Simulation summary

Formula; Case; Theory; Remark; Nuclear quadrupole coupling constant C_Q of ⁷¹Ga [MHz]; Asymmetry η_Q of the quadrupole coupling tensor
low-density amorphous structure of InGaZnO4 at 5.24 grams per cubic centimetre; "Ga atom (with a share of the trapped electrons; neighbours O at 1.89, 1.97 and 2.03 Å; nearest metal Zn at 2.46 Å; 2.71 Å from the defect) at interstitial H (charge -1; as a hydroxyl; nearest metals In at 2.6 Å, In at 2.6 Å, Ga at 2.7 Å, Ga at 2.8 Å and In at 2.8 Å)"; DFT (r2SCAN); "such values missed their lab check; a learned potential made the glass; metals trap two of the electrons, and in HSE06 such forms are almost never as stable as charge +1"; -30.7; 0.45